First-principles data

aqueous cleavage of the Si-O bond of Si(CH3)3-OSi(OH)3 (a cluster model of a silylated oxide or low-k film) by H2SO4, 3 additional explicit water molecules, 1 M preassociated etchant, direct pathway without adduct formation by B3LYP-D4/C-PCM (remark: this method missed its lab check) => Gibbs energy change at 25 °C on going from the structure at the foot of the ωB97M-V barrier to the one at its top 102.9 kJ mol⁻¹
monoclinic HfO₂ [P2₁/c], fluorine dopant on an oxygen site complexed with an interstitial nitrogen atom, charge-state-specific ground-state geometry by r2SCAN meta-GGA (remark: the pair may not be bound; not checked against measurements) => relaxation volume for q = +2, EF at the VBM 3.4 Å^3, V_rel (q = +2, EF = CBM) 5.1 Å^3, gradient of formation energy against tensile biaxial strain, (001) plane, charge +2, p-type limit (EF at VBM) -63 meV/%, formation energy change per unit tensile strain under [100] uniaxial stress, q = +2, EF at the valence band maximum 24 meV/%
hydroxylated wurtzite ZnO(0001), with 5.6 bridging OH per nm², surface Zn atom (bonded to 4 O; 1.2 Å below the adsorbate-free surface's top heavy atom; one of 3 alike) beside the adsorbed product of the step O-H* + GaMe3 → O-GaMe2* + CH4, coverage 0.92 per nm² by r2SCAN+rVV10 (remark: the slab has an unscreened polarization field; the product may have lower forms) => smallest bond length d(Zn–O) 1.96 Å, longest Zn–O bond 2.06 Å
gaseous Co(CO)4, 10 Pa in N₂ carrier gas at 100 Pa by unimolecular rate theory on r2SCAN-D4//PBE0-D3(BJ) (remark: the same calculation in ωB97M-V missed its lab check on main-group rates) => log10 of the upper-bound overall first-order rate of one-step unimolecular decomposition in s⁻¹ at 100 °C 2.6, log10 of the upper-bound overall first-order rate of one-step unimolecular decomposition in s⁻¹ at 200 °C 4.0, log10 of the upper-bound overall first-order rate of one-step unimolecular decomposition in s⁻¹ at 300 °C 2.8, log10 of the upper-bound overall first-order rate of one-step unimolecular decomposition in s⁻¹ at 400 °C 4.0
gas-phase reaction Hf(tBu)Cl3 → HfHCl3 + Me2C=CH2 by r2SCAN-D4//PBE0-D3(BJ) (remark: not checked against measurements) => ΔH‡_298K for a single step 124.4 kJ mol⁻¹
Si(111), with one H on each top Si atom, C atom (in C9H24HfN3; bonded to 3 H and N; one of 3 alike) of the adsorbed product of the step Si-H* + Hf(NEtMe)4 → Si-Hf(NEtMe)3* + HNEtMe, coverage 0.87 per nm² by PBEsol ΔSCF on r2SCAN+rVV10 geometries (remark: its lab check passed, but had no case like this; the product may have lower forms) => C 1s binding energy (referenced to the vacuum level of the adsorbate-free surface, calibrated to one measured line) 290.59 eV
InGaZnO₄ in the amorphous state, O atom (bonded to 1 Ga and 2 Zn; to 1 In, 1 Ga and 2 Zn without the defect; 2.53 Å from the defect) at interstitial H (charge +1; as a hydroxyl; nearest metals Ga at 2.4 Å, Zn at 2.5 Å, In at 2.7 Å, Ga at 2.8 Å and In at 3.1 Å) by HSE06 on r2SCAN geometries (remark: such values missed their lab check; a learned potential made the glass) => ¹⁷O QCC (C_Q) -3.56 MHz
hydroxylated α-Al₂O₃(0001) (15.3 bridging OH/nm²), intact adsorbed SnCl4, coverage = 0.73/nm2 by r2SCAN on r2SCAN+rVV10 geometries (remark: a bond of the surface opens) => adsorption-induced vacuum level shift ΔE_vac (relative to the surface without adsorbate) 1.22 eV
Ir [Fm3̄m], suspended (110)-oriented film, 1.09 nm in thickness,, 8 atomic layers thick, top surface covered by an ordered oxygen overlayer at 9.5 atoms nm⁻² by PBEsol on rescaled r2SCAN geometries => density of states at the Fermi energy per conductor atom 1.20 states/(eV atom)
the gas-phase dissociation S(O)H2⁻ (in loosely held pieces) → S(O)H⁻ + H by ωB97M-V//ωB97X-D3(BJ) (remark: not checked against measurements) => ΔE of dissociation at 0 K 1.96 eV
the reaction SiHCH3* → SiCH3* + H* on Ru(0001) by harmonic transition-state theory on rev-vdW-DF2 (remark: this method missed its lab check on barriers; a bond is so stretched that an adsorbate may be little more than its pieces) => log10(kf/s⁻¹) at 200 °C 12.1, log10(kf/s⁻¹) at 300 °C 12.4, log10(kf/s⁻¹) at 400 °C 12.5
bare Cu(111), methoxo(methyl)bis(methylcyclopentadienyl)hafnium adsorbed on a full inhibitor layer of acetylacetone (enol) (bound by Hacac → C5H7O2* + ½ H2; 2.7 per nm²), 1.48 nm² cell by optB88-vdW//r2SCAN+rVV10 (remark: not checked against measurements; the inhibitors move aside, over an unknown barrier) => adsorption energy for molecular (undissociated) adsorption, negative if favourable -0.83 eV
ScF3(100) at its sixfold site, reaction ScCl3* → Sc vacancy + ScCl3(g) at a top Sc atom (originally bonded to 6 F), 1.62 nm² cell by rev-vdW-DF2//r2SCAN+rVV10 (remark: not checked against measurements; a state may be metastable; includes a rearrangement of the surface; the vacancy's form may be peculiar to r2SCAN+rVV10) => ΔE_des of the etch product 3.89 eV
hexagonal wurtzite AlN with a cation-site Mg fraction of 4.17% and an anion-site O fraction of 4.17%, zero external stress, random alloy modelled by one Al₄₆Mg₂N₄₆O₂ SQS by r2SCAN meta-GGA => static dielectric tensor component ε11 = ε22 at constant strain (3 ∥ c) 7.73, static dielectric constant along c at fixed strain 9.23
amorphous WO₃ with 4.1 OH/nm² (model of the native oxide on W), reaction [C2H3O2]* + HfCl4 → Cl* + [C2H3O2]HfCl3 at a full inhibitor layer of acetic acid (bound by AcOH + OH* → C2H3O2* + H2O; 3.4 per nm²), less one molecule per cell,, 1.46 nm² periodic slab model by optB88-vdW//r2SCAN+rVV10 (remark: not checked against measurements; a structure isn't fully relaxed; from a constrained structure, not a true saddle; one patch of a glass that a learned potential made) => energy barrier with respect to the adsorbed state 1.22 eV
CHCCH* + O* → CHCC* + OH* on Mo(111) by optB88-vdW//rev-vdW-DF2 (remark: not checked against measurements) => ΔE of reaction with adsorbates at infinite separation 0.38 eV
undercoordinated Si atom with a dangling bond and bonds to one Ge and two Si near the interface of nitrogen-incorporated SiO₂ on Si₀.₇₅Ge₀.₂₅(110) constrained in plane to the Si lattice, 0.9 Å into the Si0.75Ge0.25 from interface 2, total charge 0, reaction: Si• + H2 → Si-H + H by r2SCAN + harmonic transition-state theory (remark: one path at one site in one model; the released atom ends up bonded, not free; only H's modes are counted; no tunnelling; the same calculation in HSE06 missed its lab check) => H/D KIE for the forward step at 125 °C 3.9, H/D KIE for the forward step at 400 °C 2.7, kr,H/kr,D at 125 °C 4.1, kr,H/kr,D at 400 °C 2.3
gaseous Zr(NEt2), name: (diethylamido)zirconium by CCSD(T)//ωB97X-D3(BJ) (remark: not checked against measurements; a ground state's spin is unsure) => vertical ionization energy 5.84 eV, adiabatic ionization energy (rearranged cation) 5.69 eV, vertical electron affinity (VEA) 0.29 eV, adiabatic EA 0.42 eV
β-Si₃N₄, carbon dopant on a silicon site by DD-RSH-CAM => transition level ε(1+/0) measured from the VBM 0.77 eV, transition level ε(1+/0) measured down from the CBM 6.11 eV
wurtzite GaN with La on 33.3% of the cation sites, (0001) film at +1% biaxial strain, one quasi-random Ga32La16N48 cell by r2SCAN+rVV10 => Ga effective coordination number 3.9, mean interatomic distance from Ga to its bonded neighbors 1.987 Å, La effective coordination number 4.1, mean interatomic distance from La to its bonded neighbors 2.381 Å, N effective coordination number 3.2, mean interatomic distance from N to its bonded neighbors 2.025 Å
uncovered (110) face of tungsten, S atom (bonded to 4 W of the surface) of reacted H2S (split into S (on W) and 2 × H (on W)), coverage = 0.88/nm2 by r2SCAN ΔSCF on r2SCAN+rVV10 geometries (remark: its lab check passed, but had no case like this; other products may be lower) => S 2p3/2 binding energy (referenced to the Fermi level, calibrated to one measured line) 161.85 eV
In₂O₃ in the amorphous state, O atom (bonded to 3 In; 3.07 Å from the defect) (the lower in coupling of 2 such) at an O vacancy holding one H (charge +1; as H on metal; the missing O was bonded to 4 In; nearest metals In at 1.9 Å, In at 2.2 Å, In at 2.3 Å, In at 2.5 Å and In at 3.7 Å) by r2SCAN meta-GGA (remark: such values missed their lab check; a learned potential made the glass) => ¹⁷O QCC (C_Q) 3.81 MHz, electric field gradient asymmetry parameter 0.27
Ti2AlC [P63/mmc], O migration by the interstitial mechanism by r2SCAN+rVV10 on rescaled r2SCAN geometries (remark: not checked against measurements; reaching this path from the most stable site may cost more) => activation energy for migration in the (001) plane neglecting zero-point energy 1.45 eV, ZPE-corrected (001) in-plane migration barrier (ZPE from r2SCAN) 1.44 eV
TiO₂:In (rutile, 4 In_Ti + 2 V_O in 8 f.u.), lowest arrangement found, stress-free, space group Imma, the ideal rutile cell's axes a ≤ b by DFT-LDA (remark: not checked against measurements; the rutile cell is probably only metastable) => lattice parameter along the a axis 4.697 Å, b 4.697 Å, c 3.160 Å, volume per formula unit 34.74 Å^3, maximum absolute deviation of the lattice angles α, β, γ from 90° 4.9 °
carbon–phosphorus neutral-atom pair in isolation, zero of energy at infinitely separated atoms, lowest electronic state obtained by scalar-relativistic ωB97M-V (remark: not checked against measurements) => interaction potential at an internuclear distance of 0.3 Å 970.8 eV, interaction potential at an internuclear distance of 0.35 Å 673.3 eV, interaction potential at an internuclear distance of 0.4 Å 477.5 eV, interaction potential at an internuclear distance of 0.45 Å 346.6 eV, interaction potential at an internuclear distance of 0.5 Å 257.5 eV, interaction potential at an internuclear distance of 0.6 Å 151.9 eV
amorphous In-Ga-Zn oxide (In:Ga:Zn = 1:3:2), In atom (bonded to 6 O at 2.09 to 2.32 Å), defect-free, quenched sample 3 by r2SCAN with semicore states (remark: such values missed their lab check, which had only other elements; a learned potential made the glass) => C_Q(¹¹⁵In) -153 MHz
a-SiO₂ surface at a coverage of 4.1 OH/nm², band of the bend of OH bonded to Si (mixed with the Si-O stretch of OH bonded to Si; motion of the slab's own bonds; the lower in wavenumber of 2 such; one mode per cell) at the reacting site before the step O-H* + SiMe3Cl → O-SiMe2Cl* + CH4, slab model with a cell area of 1.5 nm² by rev-vdW-DF2 (remark: not checked against measurements; one small patch, and a learned potential made the glass; less sure, as it couples to atoms that were held) => IIR per cell (E ⊥ surface) 20 km/mol
overlayer of CH₃O on Si-terminated TiSi(210) (b < c < a setting), periodic surface cell of 0.97 square nanometres by RPBE//rev-vdW-DF2 (remark: not checked against measurements) => integral formation energy per adsorbate at 9.2 nm⁻² coverage, vs. CH₄(g), H₂O(g) and H₂(g) 1.23 eV, integral formation energy per adsorbate at 10.3 nm⁻² coverage, vs. CH₄(g), H₂O(g) and H₂(g) 1.44 eV
CH2NH adsorbed on Si/Ti-terminated C54-TiSi2(131) (axes a < b < c) by rev-vdW-DF2 => shortest C–Si bond length between adsorbate and surface 1.95 Å, shortest N–Si bond length between adsorbate and surface 1.84 Å, shortest N–Ti bond length between adsorbate and surface 2.21 Å, longest C-H bond length in the adsorbate 1.11 Å, C–N bond length in the adsorbate 1.48 Å, N–H bond length in the adsorbate 1.03 Å
the gas-phase ion-pair formation e⁻ + SnMeBr3 → SnBr3⁻ + CH3⁺ + e⁻ by B2GP-PLYP-D3(BJ)//ωB97X-D3(BJ) (remark: not checked against measurements) => thermochemical threshold at 0 K 8.45 eV
vanadium–tantalum neutral-atom pair in isolation, spin-polarized (unrestricted), lowest state found by scalar-relativistic r2SCAN => net number of unpaired electrons at 0.7 Å 0.00, net number of unpaired electrons at 0.8 Å 0.00, net number of unpaired electrons at 0.9 Å 0.00, net number of unpaired electrons at 1 Å 0.00, net number of unpaired electrons at 1.1 Å 0.00, net number of unpaired electrons at 1.2 Å 0.00
MgAu2Ga [P63/mmc] by TASK (remark: not checked against measurements) => ballistic-limit conductance per cross-sectional area, current crossing the (0001) plane 0.360 ×10¹⁵ S/m², ballistic-limit conductance per cross-sectional area, current crossing the (101̄0) plane 0.611 ×10¹⁵ S/m², ballistic-limit conductance per cross-sectional area, current crossing the (112̄0) plane 0.582 ×10¹⁵ S/m², ballistic-limit conductance per cross-sectional area, current crossing the (101̄1) plane 0.584 ×10¹⁵ S/m², orientation-averaged ballistic conductance per unit area 0.533 ×10¹⁵ S/m²